Computed values

Au2ZnSiS4 in I-42m, No. 121, at 6 GPa by r²SCAN → hole mass (harmonic mean over directions) 0.366 m_e
Hf3ZrO8 in P1, +1.5% biaxial strain in the (001) plane, other dimensions held by r²SCAN → hole mass (harmonic mean over directions) 1.834 m_e, energy relative to the unstrained cell 8.238 meV/atom, mean in-plane stress, positive in tension 8.130 GPa
Sn5Ge3O8 in Cm, No. 8 by r2SCAN+rVV10 → hole mass (harmonic mean over directions) 1.095 m_e
monoclinic NiP2 in C2/c, No. 15 by GGA-PBEsol (remark: doubtful: the gap is so narrow that the bands may be inverted) → hole mass (harmonic mean over directions) 0.103 m_e
TiGeO4 in F-43m, No. 216 by r²SCAN (remark: doubtful) → hole mass (harmonic mean over directions) 2.289 m_e
ScInN2 in R-3m, No. 166, at 4 GPa by GGA-PBEsol → hole mass (harmonic mean over directions) 0.399 m_e
GeBi2Te4 in R-3m, No. 166 by r2SCAN+rVV10 → hole mass (harmonic mean over directions) 0.169 m_e
chalcopyrite MgSiAs2 in I-42d by MS2 → hole mass (harmonic mean over directions) 0.282 m_e
BaCaSn2O6 in P4/mmm, No. 123, lattice fixed to that of BaPbSn2O6 by GGA-PBE (remark: doubtful) → hole mass (harmonic mean over directions) 1.784 m_e
Li2TaNbO6 in C2, No. 5, +2% [010] uniaxial strain, lateral dimensions fixed by GGA-PBEsol → hole mass (harmonic mean over directions) 1.488 m_e, energy relative to the unstrained cell 2.792 meV/atom, uniaxial stress, positive in tension 4.188 GPa
Zn6S5Se in P3m1, No. 156 by GLLB-SC → hole mass (harmonic mean over directions) 0.463 m_e
LiBaLaTeO6 in F-43m, at 4 GPa by GGA-PBEsol (remark: doubtful) → hole mass (harmonic mean over directions) 1.196 m_e
Li4SrSe2Br2 in P4/mmm, +1.5% uniaxial strain along [110], other dimensions held by GGA-PBE → hole mass (harmonic mean over directions) 0.870 m_e, energy relative to the unstrained cell 0.726 meV/atom, uniaxial stress, positive in tension 0.664 GPa
Ba3ZrTi2O9 in Pmm2, at 6 GPa by r2SCAN+rVV10 (remark: doubtful) → hole mass (harmonic mean over directions) 1.294 m_e
W3MoO12 in P4, -1% biaxial strain in the (001) plane by PW91+U (remark: doubtful) → hole mass (harmonic mean over directions) 6.223 m_e
InScSi2O7 in C2, No. 5 by GGA-PBE → hole mass (harmonic mean over directions) 2.485 m_e
SnGe2Si7 in R3m, No. 160 by LAK → hole mass (harmonic mean over directions) 0.240 m_e
RbAgO in I4/mmm, No. 139, -1.5% equibiaxial strain in (100) by GGA-PBEsol (remark: doubtful) → hole mass (harmonic mean over directions) 3.577 m_e
CaPbHfTiO6 in Pm, No. 6 by GGA-PBEsol (remark: doubtful: the cell's symmetry or starting geometry may have kept it from a lower structure) → hole mass (harmonic mean over directions) 1.663 m_e
ZnCdSeTe in Pmm2, No. 25, [010] axis strained uniaxially by +1% by PBE+D3(BJ) → hole mass (harmonic mean over directions) 0.173 m_e
InP3O9 in Cc, No. 9 by r²SCAN (remark: doubtful) → hole mass (harmonic mean over directions) 3.328 m_e
MnI2 in C2/m, No. 12, [010] axis strained uniaxially by +1.2% by rev-vdW-DF2 → hole mass (harmonic mean over directions) 0.679 m_e, largest spin moment on one atom 4.299 μB, energy relative to the unstrained cell 0.604 meV/atom, uniaxial stress, positive in tension 0.502 GPa [lab value: unstrained MnI2 (hexagonal, P-3m1): ordered moment = 4.6 μB (for Mn, neutron diffraction)]
CaPbS2 in P4/mmm, No. 123 by GLLB-SC → hole mass (harmonic mean over directions) 0.152 m_e
TiO2 in Pbcn, No. 60, lattice fixed to that of SnO2 by LDA → hole mass (harmonic mean over directions) 1.480 m_e [lab value: unstrained TiO2 (anatase, I41/amd): hole mass = 0.8 m_e (298 K)]
Li2VNbO6 in R-3, No. 148, lattice fixed to that of Li2TaNbO6 by GGA-PBEsol (remark: doubtful) → hole mass (harmonic mean over directions) 2.526 m_e
NaPF6 in Fm-3m, No. 225 by AM05 (remark: doubtful) → hole mass (harmonic mean over directions) 6.364 m_e
SnSiS4 in P2/m, No. 10 by PBE+D3(BJ) → hole mass (harmonic mean over directions) 0.628 m_e
Zn5S4Se in R3m, No. 160 by GGA-PBE → hole mass (harmonic mean over directions) 0.400 m_e
GeSe2, nanosheet, lattice fixed to that of HfSe2 by r²SCAN → hole mass (harmonic mean over directions) 0.329 m_e
Hf3N4 in I-43d by GGA-PBEsol → hole mass (harmonic mean over directions) 1.259 m_e
AuAsP2S7 in C2 by GGA-PBE → hole mass (harmonic mean over directions) 0.829 m_e
K4ZnP2 in C222_1, No. 20, +3% equibiaxial strain in (001) by RPBE (remark: doubtful) → hole mass (harmonic mean over directions) 1.520 m_e